compound	space group	case	theory	remark	E_vac − EF [eV]
tetragonal Zr4NiGe	I422	(100) slab, 6.5 Å film	HSE06	-	2.87
HfZr2CN2	I4/mmm	(110) surface, 9.1 Å film	HSE06	-	2.29
tetragonal ZrNbMn2	P4/mmm	(110) slab, 4.3 Å film	optPBE-vdW	-	4.17
FeSi-type PtAl	-	(001) slab, 7.3 Å film	r²SCAN	-	4.58
WRh4Pt4	I4/mmm	(100) surface, 8.2 Å film	LDA	-	5.20
trigonal PtCu2	P-3m1	(11-20) slab, 6.7 Å film	r2SCAN+SOC	-	4.60
rhombohedral Mg3Ni2In2	R-3m	(10-11) slab, 11.5 Å film	r²SCAN	doubtful: the cells may differ in a second way, such as a distortion that only some of them made, so their differences needn't come from the stated change	3.47
hexagonal Ca2Pd6Ge3	P-62m	(10-10) slab, 6.3 Å film	GGA-PBEsol	-	3.45